Relaxed structures from a DFT study of the etch step (*Si)(*SiH)Si(OH)2 + H2O(g) + H2O(g) → (*SiH)Si(OH)3 + *SiH + H2O(g) (H2O breaking the Si-Si back bond, with a second H2O as the proton's relay; once the site has reacted with 1 H2O) on Si(110), with one H on each top Si atom

They can include metastable forms, forms that only their symmetry keeps from distorting, and reference structures, such as a clean host or a free molecule. Many lattices were held, and may come from another functional. Learned potentials proposed many of the starting structures, and made any amorphous part.

A slab (26 H, 2 O and 60 Si atoms), relaxed in r2SCAN+rVV10 with the first 24 atoms held:
88
Lattice="11.531 0 0 0 10.8715 0 0 0 32.5" pbc="T T F"
H 0 0.874 6
H 3.844 0.874 6
H 7.687 0.874 6
H 1.922 3.203 6
H 5.766 3.203 6
H 9.609 3.203 6
H 0 6.309 6
H 3.844 6.309 6
H 7.687 6.309 6
H 1.922 8.639 6
H 5.766 8.639 6
H 9.609 8.639 6
Si 0 0 7.214
Si 3.844 0 7.214
Si 7.687 0 7.214
Si 1.922 4.077 7.214
Si 5.766 4.077 7.214
Si 9.609 4.077 7.214
Si 0 5.436 7.214
Si 3.844 5.436 7.214
Si 7.687 5.436 7.214
Si 1.922 9.513 7.214
Si 5.766 9.513 7.214
Si 9.609 9.513 7.214
Si 3.854 1.364 9.125
Si 7.681 1.362 9.133
Si 11.517 1.376 9.111
Si 1.925 2.708 9.119
Si 9.598 2.722 9.119
Si 0.005 6.792 9.12
Si 3.852 6.788 9.123
Si 7.684 6.784 9.136
Si 9.609 8.142 9.117
Si 1.927 8.152 9.122
Si 5.769 8.153 9.126
Si 5.764 2.733 9.163
Si 3.858 0.019 11.048
Si 11.508 0.028 11.023
Si 1.933 4.058 11.035
Si 9.606 4.064 11.045
Si 0.01 5.405 11.016
Si 3.842 5.428 11.039
Si 5.777 9.525 11.034
Si 9.61 9.5 11.027
Si 1.904 9.582 10.988
Si 7.704 10.868 11.047
Si 5.768 4.053 11.14
Si 7.678 5.414 11.056
Si 3.742 6.924 12.838
Si 0.006 6.794 12.894
Si 9.594 8.087 12.905
Si 1.847 8.249 12.882
Si 5.738 8.151 12.931
Si 7.727 1.297 13.006
Si 0.018 1.359 12.965
Si 3.876 1.35 12.995
Si 1.952 2.711 12.965
Si 9.624 2.708 12.97
Si 7.642 6.758 12.973
Si 5.822 2.675 13.098
H 5.023 4.993 14.347
Si 3.721 5.625 14.738
Si 1.952 4.119 14.843
Si 9.675 4.148 14.828
Si 0.054 5.472 14.819
Si 9.666 9.4 14.816
Si 7.717 5.441 14.93
Si 1.917 9.517 14.853
Si 5.765 9.465 14.865
Si 7.749 10.705 14.868
Si 3.857 10.829 14.884
Si 11.519 10.835 14.855
Si 6.169 3.679 15.257
H 0.038 6.345 16.032
H 3.926 6.414 15.979
H 9.709 8.53 16.03
H 1.9 8.584 16.02
H 3.854 0.818 16.106
H 11.454 0.818 16.081
H 1.969 3.313 16.096
H 9.737 3.278 16.054
H 7.808 6.343 16.119
H 5.747 8.567 16.059
H 7.859 0.512 16.182
H 7.974 2.592 16.154
O 4.825 3.748 16.242
O 7.018 2.654 16.252
H 4.959 3.228 17.042

A slab (30 H, 4 O and 60 Si atoms), relaxed in r2SCAN+rVV10 with the first 24 atoms held:
94
Lattice="11.531 0 0 0 10.8715 0 0 0 32.5" pbc="T T F"
H 0 0.874 6
H 3.844 0.874 6
H 7.687 0.874 6
H 1.922 3.203 6
H 5.766 3.203 6
H 9.609 3.203 6
H 0 6.309 6
H 3.844 6.309 6
H 7.687 6.309 6
H 1.922 8.639 6
H 5.766 8.639 6
H 9.609 8.639 6
Si 0 0 7.214
Si 3.844 0 7.214
Si 7.687 0 7.214
Si 1.922 4.077 7.214
Si 5.766 4.077 7.214
Si 9.609 4.077 7.214
Si 0 5.436 7.214
Si 3.844 5.436 7.214
Si 7.687 5.436 7.214
Si 1.922 9.513 7.214
Si 5.766 9.513 7.214
Si 9.609 9.513 7.214
Si 3.844 1.359 9.126
Si 7.689 1.358 9.125
Si 11.525 1.364 9.122
Si 1.92 2.717 9.124
Si 5.766 2.718 9.127
Si 9.605 2.722 9.124
Si 0.001 6.794 9.126
Si 3.846 6.796 9.125
Si 7.688 6.79 9.144
Si 5.769 8.148 9.124
Si 9.611 8.149 9.128
Si 1.921 8.151 9.123
Si 11.526 0.005 11.035
Si 1.923 4.086 11.032
Si 5.763 4.087 11.039
Si 9.607 4.085 11.037
Si 3.839 5.443 11.045
Si 11.53 5.443 11.049
Si 1.911 9.522 11.029
Si 5.774 9.5 11.042
Si 7.698 10.85 11.026
Si 3.849 10.855 11.032
Si 7.684 5.439 11.083
Si 9.617 9.494 11.054
Si 3.844 1.338 12.946
Si 7.713 1.332 12.935
Si 0.014 1.384 12.936
Si 1.948 2.724 12.939
Si 5.785 2.656 12.897
Si 9.612 2.719 12.939
Si 3.811 6.832 12.941
Si 1.892 8.18 12.949
Si 7.649 6.775 13.035
Si 11.521 6.788 12.981
Si 9.586 8.142 12.99
Si 5.75 8.159 12.975
H 5.828 3.495 14.137
Si 0.005 0.039 14.846
Si 7.686 0 14.865
Si 9.667 4.046 14.86
Si 1.977 4.06 14.858
Si 0.051 5.371 14.859
Si 3.683 5.644 14.944
Si 1.905 9.547 14.864
Si 5.765 9.526 14.882
Si 9.627 9.562 14.873
Si 3.843 10.865 14.87
Si 8.02 5.692 15.115
H 5.011 5.063 15.222
H 8.823 6.758 15.796
H 9.677 3.143 16.048
H 3.36 6.615 16.023
H 0.001 0.91 16.06
H 3.848 0.896 16.066
H 7.666 0.906 16.056
H 6.081 3.109 16.06
H 1.972 3.179 16.062
H 0.037 6.223 16.087
H 5.772 8.646 16.09
H 1.874 8.687 16.084
H 9.676 8.76 16.13
O 6.153 3.498 16.939
Si 6.876 4.983 17.037
O 5.855 6.083 17.659
H 4.417 3.722 17.798
H 4.993 5.73 17.952
O 3.754 4.364 18.111
O 8.129 4.75 18.075
H 8.392 5.52 18.585
H 3.372 3.987 18.908

A slab (30 H, 4 O and 60 Si atoms), relaxed in r2SCAN+rVV10 with the first 24 atoms held:
94
Lattice="11.531 0 0 0 10.8715 0 0 0 32.5" pbc="T T F"
H 0 0.874 6
H 3.844 0.874 6
H 7.687 0.874 6
H 1.922 3.203 6
H 5.766 3.203 6
H 9.609 3.203 6
H 0 6.309 6
H 3.844 6.309 6
H 7.687 6.309 6
H 1.922 8.639 6
H 5.766 8.639 6
H 9.609 8.639 6
Si 0 0 7.214
Si 3.844 0 7.214
Si 7.687 0 7.214
Si 1.922 4.077 7.214
Si 5.766 4.077 7.214
Si 9.609 4.077 7.214
Si 0 5.436 7.214
Si 3.844 5.436 7.214
Si 7.687 5.436 7.214
Si 1.922 9.513 7.214
Si 5.766 9.513 7.214
Si 9.609 9.513 7.214
Si 3.843 1.358 9.125
Si 7.69 1.358 9.124
Si 11.524 1.363 9.122
Si 1.919 2.716 9.124
Si 5.766 2.714 9.12
Si 9.605 2.723 9.123
Si 3.845 6.797 9.124
Si 7.688 6.788 9.148
Si 11.53 6.794 9.125
Si 1.919 8.15 9.122
Si 5.77 8.147 9.123
Si 9.609 8.15 9.128
Si 11.522 0.002 11.034
Si 1.919 4.087 11.031
Si 5.764 4.093 11.023
Si 9.604 4.086 11.035
Si 3.836 5.443 11.045
Si 11.526 5.444 11.049
Si 1.907 9.519 11.028
Si 5.774 9.495 11.044
Si 3.848 10.848 11.027
Si 7.696 10.848 11.026
Si 7.684 5.445 11.094
Si 9.613 9.491 11.058
Si 3.835 1.335 12.936
Si 7.715 1.334 12.934
Si 0.006 1.382 12.934
Si 5.778 2.643 12.86
Si 1.94 2.719 12.933
Si 9.609 2.725 12.938
Si 3.817 6.836 12.939
Si 1.892 8.178 12.949
Si 11.518 6.79 12.98
Si 5.764 8.15 12.973
Si 9.577 8.132 12.99
Si 7.653 6.749 13.071
H 5.788 3.521 14.079
Si 0.003 0.039 14.845
Si 1.968 4.064 14.845
Si 0.033 5.362 14.85
Si 9.635 4.058 14.854
Si 3.68 5.641 14.936
Si 1.906 9.549 14.86
Si 5.767 9.525 14.872
Si 9.629 9.555 14.868
Si 3.848 10.864 14.858
Si 7.689 10.864 14.856
H 4.998 5.053 15.234
Si 7.97 5.683 15.188
H 6.175 3.365 15.623
H 8.874 6.761 15.724
H 9.689 3.134 16.028
H 3.336 6.595 16.025
H 0.003 0.908 16.061
H 3.857 0.897 16.054
H 7.679 0.886 16.056
H 1.983 3.197 16.064
H 0.029 6.209 16.085
H 1.881 8.692 16.083
H 5.77 8.661 16.088
H 9.673 8.763 16.132
O 6.468 3.418 16.557
H 5.891 2.911 17.152
O 5.901 6.368 17.343
Si 6.96 5.102 17.387
H 9.12 5.745 17.569
O 8.468 5.243 18.069
H 5.341 6.393 18.129
O 6.301 4.293 18.725
H 6.924 4.219 19.451

A slab (30 H, 4 O and 60 Si atoms), relaxed in r2SCAN+rVV10 with the first 24 atoms held:
94
Lattice="11.531 0 0 0 10.8715 0 0 0 32.5" pbc="T T F"
H 0 0.874 6
H 3.844 0.874 6
H 7.687 0.874 6
H 1.922 3.203 6
H 5.766 3.203 6
H 9.609 3.203 6
H 0 6.309 6
H 3.844 6.309 6
H 7.687 6.309 6
H 1.922 8.639 6
H 5.766 8.639 6
H 9.609 8.639 6
Si 0 0 7.214
Si 3.844 0 7.214
Si 7.687 0 7.214
Si 1.922 4.077 7.214
Si 5.766 4.077 7.214
Si 9.609 4.077 7.214
Si 0 5.436 7.214
Si 3.844 5.436 7.214
Si 7.687 5.436 7.214
Si 1.922 9.513 7.214
Si 5.766 9.513 7.214
Si 9.609 9.513 7.214
Si 3.843 1.355 9.131
Si 7.687 1.354 9.126
Si 11.529 1.366 9.121
Si 1.924 2.718 9.125
Si 5.765 2.711 9.116
Si 9.602 2.718 9.124
Si 0 6.795 9.126
Si 3.847 6.796 9.128
Si 7.687 6.792 9.143
Si 1.923 8.152 9.121
Si 5.768 8.152 9.128
Si 9.611 8.152 9.127
Si 0.005 0.007 11.033
Si 1.926 4.086 11.035
Si 5.759 4.066 11.027
Si 9.599 4.081 11.039
Si 3.85 5.437 11.047
Si 11.522 5.428 11.038
Si 1.919 9.514 11.031
Si 5.771 9.51 11.045
Si 9.622 9.508 11.045
Si 7.696 10.859 11.039
Si 7.671 5.432 11.075
Si 3.85 10.866 11.052
Si 7.693 1.347 12.948
Si 0.017 1.385 12.936
Si 1.953 2.72 12.94
Si 5.781 2.691 12.921
Si 9.605 2.709 12.941
Si 1.887 8.126 12.922
Si 3.851 1.347 12.978
Si 3.836 6.812 12.956
Si 7.64 6.811 12.997
Si 11.508 6.76 12.969
Si 9.593 8.149 12.969
Si 5.741 8.191 12.992
H 5.851 3.587 14.104
Si 0.009 0.014 14.824
Si 1.879 9.482 14.815
Si 9.608 9.574 14.847
Si 7.678 0.024 14.88
Si 9.666 4.039 14.862
Si 2.008 4.061 14.854
Si 0.067 5.352 14.861
Si 5.749 9.562 14.908
Si 3.781 10.829 14.874
Si 3.736 5.627 14.972
Si 8.132 5.797 15.076
H 5.043 5.027 15.327
H 9.123 6.834 15.511
H 3.358 6.595 16.037
H 1.835 8.638 16.047
H 3.586 0.743 16.121
H 0.04 0.868 16.052
H 7.745 0.9 16.085
H 2.007 3.186 16.071
H 9.628 3.167 16.078
H 0.048 6.209 16.087
H 5.769 8.667 16.101
H 9.673 8.793 16.12
O 5.424 2.277 16.37
H 4.51 2.511 16.561
H 5.952 2.938 16.851
Si 7.269 5.616 17.242
O 5.91 6.477 17.489
O 6.972 4.082 17.781
H 9.066 6.814 17.871
H 7.757 3.594 18.051
O 8.532 6.079 18.188
H 5.571 6.531 18.388

A slab (30 H, 4 O and 60 Si atoms), relaxed in r2SCAN+rVV10 with the first 24 atoms held:
94
Lattice="11.531 0 0 0 10.8715 0 0 0 32.5" pbc="T T F"
H 0 0.874 6
H 3.844 0.874 6
H 7.687 0.874 6
H 1.922 3.203 6
H 5.766 3.203 6
H 9.609 3.203 6
H 0 6.309 6
H 3.844 6.309 6
H 7.687 6.309 6
H 1.922 8.639 6
H 5.766 8.639 6
H 9.609 8.639 6
Si 0 0 7.214
Si 3.844 0 7.214
Si 7.687 0 7.214
Si 1.922 4.077 7.214
Si 5.766 4.077 7.214
Si 9.609 4.077 7.214
Si 0 5.436 7.214
Si 3.844 5.436 7.214
Si 7.687 5.436 7.214
Si 1.922 9.513 7.214
Si 5.766 9.513 7.214
Si 9.609 9.513 7.214
Si 3.854 1.364 9.125
Si 7.681 1.364 9.13
Si 11.516 1.377 9.111
Si 1.925 2.708 9.119
Si 9.598 2.723 9.119
Si 0.006 6.793 9.12
Si 3.853 6.787 9.123
Si 7.683 6.784 9.138
Si 9.61 8.141 9.117
Si 1.928 8.153 9.123
Si 5.769 8.153 9.127
Si 5.763 2.735 9.166
Si 3.859 0.018 11.048
Si 11.508 0.028 11.023
Si 1.937 4.061 11.034
Si 9.608 4.067 11.043
Si 0.014 5.406 11.016
Si 3.843 5.435 11.044
Si 5.777 9.521 11.039
Si 9.61 9.497 11.028
Si 1.902 9.582 10.989
Si 7.704 10.865 11.039
Si 5.767 4.054 11.147
Si 7.677 5.414 11.059
Si 0.006 6.788 12.898
Si 3.731 6.923 12.852
Si 5.733 8.144 12.937
Si 9.593 8.077 12.903
Si 1.843 8.25 12.884
Si 7.732 1.306 12.988
Si 0.024 1.359 12.964
Si 3.879 1.358 12.988
Si 1.953 2.717 12.965
Si 9.631 2.71 12.965
Si 7.639 6.75 12.984
Si 5.827 2.678 13.111
H 5.051 5.008 14.233
Si 3.763 5.592 14.739
Si 1.963 4.12 14.847
Si 9.676 4.136 14.833
Si 0.057 5.464 14.825
Si 9.679 9.393 14.808
Si 7.77 10.708 14.835
Si 7.717 5.425 14.94
Si 1.921 9.519 14.854
Si 5.77 9.485 14.859
Si 3.854 10.842 14.878
Si 11.524 10.839 14.857
Si 6.132 3.695 15.28
H 3.991 6.422 15.949
H 0.033 6.341 16.036
H 9.704 8.536 16.032
H 1.913 8.592 16.026
H 7.93 0.533 16.136
H 3.849 0.833 16.1
H 11.452 0.819 16.084
H 1.979 3.305 16.094
H 9.724 3.253 16.051
H 7.817 6.331 16.126
H 5.76 8.615 16.079
H 7.919 2.591 16.168
O 4.776 3.87 16.185
O 6.965 2.656 16.303
H 4.611 3.387 17.048
H 6.454 1.34 17.462
H 5.835 10.83 17.762
O 6.056 0.8 18.175
H 4.759 1.86 18.447
O 4.126 2.617 18.383
H 4.231 3.119 19.196

A slab (30 H, 4 O and 60 Si atoms), relaxed in r2SCAN+rVV10 with the first 24 atoms held:
94
Lattice="11.531 0 0 0 10.8715 0 0 0 32.5" pbc="T T F"
H 0 0.874 6
H 3.844 0.874 6
H 7.687 0.874 6
H 1.922 3.203 6
H 5.766 3.203 6
H 9.609 3.203 6
H 0 6.309 6
H 3.844 6.309 6
H 7.687 6.309 6
H 1.922 8.639 6
H 5.766 8.639 6
H 9.609 8.639 6
Si 0 0 7.214
Si 3.844 0 7.214
Si 7.687 0 7.214
Si 1.922 4.077 7.214
Si 5.766 4.077 7.214
Si 9.609 4.077 7.214
Si 0 5.436 7.214
Si 3.844 5.436 7.214
Si 7.687 5.436 7.214
Si 1.922 9.513 7.214
Si 5.766 9.513 7.214
Si 9.609 9.513 7.214
Si 3.853 1.362 9.125
Si 7.679 1.362 9.13
Si 11.52 1.374 9.112
Si 1.925 2.708 9.116
Si 9.599 2.721 9.122
Si 0.005 6.795 9.12
Si 3.852 6.786 9.13
Si 7.684 6.787 9.134
Si 9.61 8.144 9.118
Si 1.929 8.152 9.123
Si 5.768 8.152 9.129
Si 5.763 2.733 9.156
Si 3.859 0.009 11.045
Si 11.517 0.022 11.022
Si 1.938 4.068 11.023
Si 9.61 4.071 11.044
Si 0.013 5.413 11.019
Si 9.613 9.506 11.026
Si 1.909 9.565 11
Si 7.695 10.859 11.039
Si 5.764 4.068 11.116
Si 3.84 5.447 11.061
Si 7.683 5.421 11.055
Si 5.771 9.504 11.053
Si 1.949 2.722 12.946
Si 0.006 6.796 12.905
Si 3.724 6.846 12.941
Si 9.598 8.099 12.906
Si 1.867 8.226 12.896
Si 7.727 1.323 12.975
Si 0.024 1.361 12.955
Si 3.868 1.356 12.978
Si 9.636 2.714 12.968
Si 7.653 6.769 12.975
Si 5.711 8.119 12.952
Si 5.81 2.688 13.058
H 5.159 5.117 14.147
Si 1.964 4.12 14.827
Si 0.064 5.467 14.826
Si 9.68 9.421 14.816
Si 7.753 10.716 14.816
Si 9.703 4.109 14.859
Si 7.781 5.432 14.91
Si 3.856 5.494 14.894
Si 1.918 9.516 14.854
Si 5.764 9.478 14.866
Si 3.853 10.837 14.868
Si 0.003 10.853 14.855
Si 6.098 3.816 15.142
H 3.894 6.546 15.945
H 7.336 2.061 15.961
H 1.926 3.242 16.04
H 0.054 6.337 16.041
H 1.908 8.607 16.04
H 9.686 8.565 16.041
H 7.893 0.587 16.115
H 3.853 0.837 16.09
H 11.47 0.836 16.081
H 9.726 3.241 16.079
O 4.763 4.253 16.086
H 7.809 6.315 16.118
H 5.768 8.621 16.09
O 6.674 2.701 16.262
H 4.408 3.714 16.894
H 3.517 2.138 17.784
H 6.654 2.644 18.046
O 3.892 2.973 18.088
H 4.719 2.74 18.583
O 6.361 2.641 18.981
H 6.766 1.871 19.388

A slab (30 H, 4 O and 60 Si atoms), relaxed in r2SCAN+rVV10 with the first 24 atoms held:
94
Lattice="11.531 0 0 0 10.8715 0 0 0 32.5" pbc="T T F"
H 0 0.874 6
H 3.844 0.874 6
H 7.687 0.874 6
H 1.922 3.203 6
H 5.766 3.203 6
H 9.609 3.203 6
H 0 6.309 6
H 3.844 6.309 6
H 7.687 6.309 6
H 1.922 8.639 6
H 5.766 8.639 6
H 9.609 8.639 6
Si 0 0 7.214
Si 3.844 0 7.214
Si 7.687 0 7.214
Si 1.922 4.077 7.214
Si 5.766 4.077 7.214
Si 9.609 4.077 7.214
Si 0 5.436 7.214
Si 3.844 5.436 7.214
Si 7.687 5.436 7.214
Si 1.922 9.513 7.214
Si 5.766 9.513 7.214
Si 9.609 9.513 7.214
Si 3.854 1.365 9.123
Si 7.68 1.363 9.133
Si 11.516 1.377 9.111
Si 1.924 2.708 9.119
Si 9.597 2.723 9.12
Si 0.005 6.792 9.121
Si 3.853 6.787 9.123
Si 7.684 6.784 9.137
Si 9.61 8.142 9.118
Si 1.928 8.152 9.122
Si 5.77 8.152 9.125
Si 5.764 2.736 9.166
Si 3.86 0.017 11.042
Si 11.507 0.027 11.021
Si 1.935 4.062 11.033
Si 9.607 4.065 11.046
Si 0.011 5.407 11.019
Si 3.842 5.435 11.043
Si 5.778 9.519 11.036
Si 9.609 9.499 11.03
Si 1.903 9.582 10.987
Si 7.702 10.866 11.046
Si 5.768 4.055 11.145
Si 7.68 5.414 11.059
Si 0.004 6.792 12.901
Si 3.73 6.918 12.853
Si 5.733 8.139 12.931
Si 9.592 8.085 12.91
Si 1.845 8.25 12.881
Si 7.726 1.303 13.002
Si 0.023 1.364 12.958
Si 3.884 1.355 12.98
Si 1.958 2.714 12.961
Si 9.626 2.708 12.969
Si 7.642 6.75 12.985
Si 5.826 2.685 13.11
H 5.058 5.026 14.244
Si 3.766 5.598 14.749
Si 1.967 4.124 14.837
Si 9.676 4.133 14.838
Si 0.056 5.463 14.824
Si 9.67 9.403 14.82
Si 11.529 10.835 14.842
Si 7.719 5.425 14.942
Si 1.928 9.517 14.854
Si 5.771 9.463 14.86
Si 7.753 10.709 14.86
Si 3.868 10.831 14.862
Si 6.135 3.696 15.283
H 0.041 6.335 16.038
H 3.97 6.435 15.956
H 9.716 8.542 16.041
H 1.908 8.592 16.027
H 3.878 0.837 16.071
H 11.466 0.827 16.071
H 1.974 3.304 16.086
H 9.731 3.253 16.057
H 7.823 6.335 16.125
H 5.75 8.58 16.065
H 7.866 0.52 16.176
H 7.866 2.502 16.163
O 4.779 3.89 16.193
O 6.924 2.644 16.304
H 4.718 3.351 17.036
H 1.751 1.125 17.294
H 5.358 1.776 18.124
O 2.179 1.042 18.156
H 3.81 1.839 18.271
O 4.628 2.374 18.322
H 1.518 1.336 18.791

A slab (30 H, 4 O and 60 Si atoms), relaxed in r2SCAN+rVV10 with the first 24 atoms held:
94
Lattice="11.531 0 0 0 10.8715 0 0 0 32.5" pbc="T T F"
H 0 0.874 6
H 3.844 0.874 6
H 7.687 0.874 6
H 1.922 3.203 6
H 5.766 3.203 6
H 9.609 3.203 6
H 0 6.309 6
H 3.844 6.309 6
H 7.687 6.309 6
H 1.922 8.639 6
H 5.766 8.639 6
H 9.609 8.639 6
Si 0 0 7.214
Si 3.844 0 7.214
Si 7.687 0 7.214
Si 1.922 4.077 7.214
Si 5.766 4.077 7.214
Si 9.609 4.077 7.214
Si 0 5.436 7.214
Si 3.844 5.436 7.214
Si 7.687 5.436 7.214
Si 1.922 9.513 7.214
Si 5.766 9.513 7.214
Si 9.609 9.513 7.214
Si 7.678 1.348 9.125
Si 11.522 1.341 9.134
Si 3.837 1.351 9.144
Si 1.914 2.709 9.133
Si 5.755 2.702 9.113
Si 9.604 2.702 9.112
Si 0.018 6.807 9.129
Si 3.846 6.784 9.137
Si 7.692 6.826 9.088
Si 1.95 8.174 9.143
Si 5.75 8.162 9.135
Si 9.62 8.155 9.121
Si 5.785 4.082 11.002
Si 9.604 4.066 11.013
Si 7.684 5.445 10.955
Si 11.522 5.425 11.028
Si 7.666 10.837 11.029
Si 11.523 10.823 11.04
Si 3.882 0.095 11.145
Si 1.915 4.07 11.051
Si 3.841 5.421 11.06
Si 1.953 9.542 11.074
Si 5.735 9.501 11.076
Si 9.574 9.466 11.066
Si 0.067 1.312 12.938
Si 7.733 1.34 12.916
Si 9.679 2.637 12.883
Si 11.454 6.77 12.948
Si 1.932 2.751 13.001
Si 6.023 2.951 13.045
Si 7.558 6.656 12.952
Si 3.768 6.759 12.999
Si 1.864 8.131 12.955
Si 5.703 8.11 12.989
Si 9.503 8.056 12.974
Si 3.981 1.564 13.091
Si 7.222 4.746 14.359
Si 9.404 3.966 14.769
Si 11.259 5.408 14.849
Si 1.923 9.522 14.838
Si 9.588 9.468 14.847
Si 11.511 10.821 14.846
Si 7.702 10.85 14.833
Si 3.844 0.012 14.864
Si 1.659 4.097 14.912
Si 5.764 9.524 14.875
Si 3.526 5.491 14.972
H 4.645 4.539 15.114
H 6.602 5.138 15.649
H 5.67 2.448 15.98
H 9.456 3.094 15.986
H 7.745 0.836 16.058
H 11.479 0.816 16.064
H 1.686 3.204 16.109
H 11.231 6.284 16.06
H 3.526 6.42 16.133
H 9.579 8.636 16.09
H 1.982 8.685 16.075
H 5.767 8.687 16.116
H 3.749 0.748 16.165
Si 5.673 2.678 17.437
H 4.963 0.588 17.843
H 7.871 2.868 17.827
O 4.43 3.66 17.774
O 7.058 3.363 17.959
O 5.553 1.235 18.244
H 4.17 3.631 18.714
H 4.742 1.964 19.976
O 4.268 2.702 20.393
H 4.872 3.039 21.062

A slab (28 H, 3 O and 60 Si atoms), relaxed in r2SCAN+rVV10 with the first 24 atoms held:
91
Lattice="11.531 0 0 0 10.8715 0 0 0 32.5" pbc="T T F"
H 0 0.874 6
H 3.844 0.874 6
H 7.687 0.874 6
H 1.922 3.203 6
H 5.766 3.203 6
H 9.609 3.203 6
H 0 6.309 6
H 3.844 6.309 6
H 7.687 6.309 6
H 1.922 8.639 6
H 5.766 8.639 6
H 9.609 8.639 6
Si 0 0 7.214
Si 3.844 0 7.214
Si 7.687 0 7.214
Si 1.922 4.077 7.214
Si 5.766 4.077 7.214
Si 9.609 4.077 7.214
Si 0 5.436 7.214
Si 3.844 5.436 7.214
Si 7.687 5.436 7.214
Si 1.922 9.513 7.214
Si 5.766 9.513 7.214
Si 9.609 9.513 7.214
Si 3.845 1.358 9.127
Si 7.69 1.357 9.125
Si 11.524 1.364 9.122
Si 1.921 2.716 9.126
Si 5.767 2.716 9.123
Si 9.605 2.723 9.125
Si 0 6.794 9.126
Si 3.845 6.797 9.123
Si 7.688 6.79 9.145
Si 5.769 8.149 9.125
Si 9.611 8.149 9.128
Si 1.92 8.152 9.123
Si 11.524 0.006 11.036
Si 1.923 4.084 11.037
Si 5.764 4.078 11.036
Si 9.606 4.083 11.041
Si 3.843 5.438 11.037
Si 11.528 5.439 11.046
Si 1.911 9.526 11.026
Si 5.776 9.505 11.04
Si 3.85 10.859 11.037
Si 7.701 10.854 11.032
Si 7.681 5.435 11.081
Si 9.615 9.493 11.055
Si 7.707 1.338 12.941
Si 0.013 1.381 12.942
Si 1.95 2.716 12.943
Si 5.788 2.674 12.911
Si 9.611 2.718 12.946
Si 3.814 6.846 12.919
Si 1.887 8.181 12.943
Si 3.856 1.344 12.951
Si 7.649 6.765 13.036
Si 11.52 6.786 12.976
Si 9.585 8.137 12.989
Si 5.758 8.163 12.971
H 5.833 3.511 14.139
Si 0.007 0.029 14.849
Si 7.692 0.001 14.869
Si 9.656 4.05 14.867
Si 1.966 4.062 14.859
Si 0.041 5.378 14.86
Si 3.693 5.621 14.894
Si 1.911 9.541 14.859
Si 5.767 9.533 14.876
Si 9.626 9.553 14.872
Si 3.843 10.868 14.873
Si 7.993 5.677 15.121
H 5.019 5.033 15.174
H 8.769 6.755 15.817
H 3.422 6.582 16.012
H 0.008 0.897 16.066
H 3.839 0.881 16.078
H 7.683 0.889 16.071
H 1.994 3.212 16.087
H 9.677 3.152 16.059
H 0.036 6.235 16.085
H 1.885 8.673 16.074
H 5.775 8.652 16.086
H 9.677 8.749 16.127
O 6.144 3.459 16.753
Si 6.8 4.938 17.003
H 5.068 6.384 17.152
H 6.278 2.822 17.462
O 5.8 6.044 17.676
O 7.976 4.706 18.127
H 8.234 5.48 18.634

A slab (28 H, 3 O and 60 Si atoms), relaxed in r2SCAN+rVV10 with the first 24 atoms held:
91
Lattice="11.531 0 0 0 10.8715 0 0 0 32.5" pbc="T T F"
H 0 0.874 6
H 3.844 0.874 6
H 7.687 0.874 6
H 1.922 3.203 6
H 5.766 3.203 6
H 9.609 3.203 6
H 0 6.309 6
H 3.844 6.309 6
H 7.687 6.309 6
H 1.922 8.639 6
H 5.766 8.639 6
H 9.609 8.639 6
Si 0 0 7.214
Si 3.844 0 7.214
Si 7.687 0 7.214
Si 1.922 4.077 7.214
Si 5.766 4.077 7.214
Si 9.609 4.077 7.214
Si 0 5.436 7.214
Si 3.844 5.436 7.214
Si 7.687 5.436 7.214
Si 1.922 9.513 7.214
Si 5.766 9.513 7.214
Si 9.609 9.513 7.214
Si 3.845 1.359 9.127
Si 7.689 1.358 9.124
Si 11.525 1.364 9.122
Si 1.921 2.716 9.126
Si 5.767 2.717 9.124
Si 9.606 2.722 9.123
Si 0 6.794 9.126
Si 3.844 6.797 9.122
Si 7.688 6.79 9.145
Si 5.768 8.148 9.124
Si 9.611 8.149 9.127
Si 1.92 8.152 9.123
Si 11.525 0.004 11.036
Si 1.922 4.084 11.037
Si 5.764 4.08 11.038
Si 9.606 4.084 11.037
Si 3.841 5.439 11.038
Si 11.528 5.44 11.047
Si 1.911 9.525 11.027
Si 5.774 9.504 11.04
Si 3.849 10.859 11.037
Si 7.7 10.85 11.026
Si 7.682 5.437 11.082
Si 9.616 9.492 11.054
Si 7.708 1.339 12.93
Si 0.013 1.379 12.941
Si 1.949 2.715 12.943
Si 5.787 2.67 12.909
Si 9.612 2.718 12.94
Si 3.813 6.845 12.92
Si 1.887 8.181 12.944
Si 3.854 1.341 12.953
Si 7.65 6.765 13.039
Si 11.518 6.786 12.978
Si 9.583 8.138 12.99
Si 5.759 8.161 12.971
H 5.842 3.498 14.145
Si 0.008 0.032 14.851
Si 1.964 4.058 14.859
Si 9.652 4.051 14.859
Si 0.04 5.375 14.861
Si 3.694 5.613 14.89
Si 1.91 9.54 14.861
Si 5.763 9.531 14.876
Si 9.628 9.556 14.874
Si 3.841 10.868 14.878
Si 7.689 10.869 14.855
Si 7.986 5.677 15.126
H 5.016 5.015 15.167
H 8.781 6.746 15.814
H 9.67 3.144 16.046
H 3.429 6.57 16.013
H 0.009 0.9 16.067
H 3.84 0.882 16.081
H 7.68 0.893 16.059
H 1.994 3.208 16.086
H 0.033 6.228 16.089
H 1.883 8.671 16.076
H 5.784 8.652 16.087
H 9.668 8.754 16.13
H 6.701 2.692 16.72
O 6.118 3.445 16.859
Si 6.813 4.913 17.023
H 5.024 6.284 17.148
O 5.766 5.975 17.677
O 8.043 4.734 18.092
H 8.454 5.535 18.425
